Calculated properties

Cl2FrI in R-3m / SG4 / min. optical phonon freq. at Γ (imag. as negative) 34.76 1/cm / orientationally averaged electronic relative permittivity εr,∞ 3.455 / direction-averaged n(0) 1.859 / birefringence (ne − no) 0.447
K2NiF4-type O4Sr2V, Mo_V, 1 of 5 replaced / r2SCAN / substitutional energy 1.66 eV
γ′-trinickel aluminide, (311) face, 6.4 Å thick / PBEsol / density of electronic states g(E) within roughly 0.2 eV on either side of the Fermi level 1.067 states/eV per atom / spin polarization ratio near the Fermi energy -38.71 % / largest local spin magnetic moment μ_spin 0.356 μ_B
Ag3Bi3GaS8 in R-3m, neutral O_i, 30-atom supercell, elemental reference states / SCAN+rVV10 (remark: doubtful: it includes the strain energy of another functional's geometry) / ΔEf -0.90 eV
Mo3N4Nb in P3m1 / LAK / density of electronic states g(E) within roughly 0.4 eV on either side of the Fermi level 0.344 states/eV per atom
CrB-type tantalum monoboride, vanadium replacing tantalum, 1 of 14 replaced / HSE06 / substitutional energy 0.29 eV
TaNbW2S8 in P3m1 / HSE06 / density of electronic states g(E) within roughly 0.4 eV on either side of the Fermi level 0.292 states/eV per atom
GaMnSn in I4/mmm / r2SCAN / density of electronic states g(E) within roughly 0.2 eV on either side of the Fermi level 0.438 states/eV per atom / spin polarization ratio near the Fermi energy -31.63 % / largest local spin magnetic moment μ_spin 3.693 μ_B
Co3Ni3Pd in I4mm, (100) face, 6.3 Å thick / r2SCAN / surface energy σ 2.29 J/m^2
monoclinic gadolinium oxide, As_O (site 3 of 5), 1 of 18 replaced / PBEsol / net magnetic moment of the simulation cell (spin only) 83 μ_B / largest local spin magnetic moment μ_spin 6.862 μ_B
As3Ga5NP in Cm / r2SCAN / volume 19.5 Å³ per atom
C15 Cr2Nb, Cd_Nb, 1 of 8 replaced / PBEsol / substitutional energy 1.17 eV
GeNiPd in P4/nmm, In_Ni, 1 of 8 replaced / HSE06 / substitutional energy 3.06 eV
potassium manganese chloride (KMnCl3) in P-1 / r2SCAN / largest local spin magnetic moment μ_spin 4.380 μ_B; vs expt.: KMnCl3 (α, Pnma): ordered moment 4.6 μB (for Mn)
AsCuZn in F-43m, Ga_Zn, 1 of 8 replaced / PBEsol / density of electronic states g(E) within roughly 0.4 eV on either side of the Fermi level 0.250 states/eV per atom
NbS5TeW2 in Cm, 2D sheet, 1L / HSE06+D3(BJ) / density of electronic states g(E) within roughly 0.2 eV on either side of the Fermi level 0.237 states/eV per atom